Computed values

Formula, Symmetry, Theory, Result
HfNb2As (hafnium niobium arsenide), "Cmcm, no. 63", DFT-r2SCAN, magnitude of the Nb quadrupole coupling constant 43.0 MHz; highest pure quadrupole resonance frequency of niobium 7.03 MHz; electric field gradient Vzz at As 3.30 ×10²¹ V/m²; quadrupole asymmetry parameter for arsenic 0.13; magnitude of the As quadrupole coupling constant 24.8 MHz; highest pure quadrupole resonance frequency of arsenic 12.5 MHz
Ba2V3HP6O22, "P-1, no. 2", r2SCAN+U, magnitude of the H quadrupole coupling constant 0.038 MHz; highest pure quadrupole resonance frequency of hydrogen 0.037 MHz